DFT results

Task: estimate the r²SCAN with HSE06 band edges result for Re2P on Si(001) (remark: this method failed its lab check).
Answer: n-SBH 0.54 eV and p-SBH 0.58 eV

Q: What does r²SCAN+rVV10 with HSE06 band edges give for hexagonal hafnium(101̄0) on a hexagonal zinc oxide (101̄0) substrate (remark: this method failed a lab check: a barrier's change between two metals on one substrate)?
A: The n-SBH is -0.11 eV and the p-SBH is 2.63 eV.

Q: What does r²SCAN+rVV10 give for Aem2 Ta3S2(010) on R-3m Sr3V2O8(01-12)?
A: The shortest nearest-neighbour distance across the interface is 2.19 Å and the interfacial dipole is 1.29 eV.

Task: estimate the r²SCAN+rVV10 result for trigonal silica(011̄1) on top of cubic carbon(110).
Answer: shortest nearest-neighbour distance across the interface 1.41 Å

Task: estimate the r²SCAN with hybrid band edges result for amorphous Zr0.6Be0.4O1.6 on 4H-SiC (remark: a learned potential made the glass).
Answer: ΔE_v (4H-SiC relative to Zr₀.₆Be₀.₄O₁.₆) 2.34 eV

Task: estimate the r²SCAN+rVV10 result for the indium(101)/β-silicon nitride-type silicon nitride (0001) interface.
Answer: film–substrate separation 2.32 Å

Task: estimate the r²SCAN+rVV10 result for the scandium trialuminide (111)/titanium monoboride (210) interface (remark: this method failed its lab check).
Answer: W_sep 3.35 J m⁻², min(W_sep, 2γ_metal) 3.00 J m⁻² and Young contact angle θ_Y 0 °

Task: estimate the r²SCAN with hybrid band edges result for the a-Zr₀.₇Nb₀.₃O₁.₃₁N₀.₅₆/4H-SiC interface (remark: a learned potential made the glass).
Answer: ΔE_v (4H-SiC relative to Zr₀.₇Nb₀.₃O₁.₃₁N₀.₅₆) 1.125 eV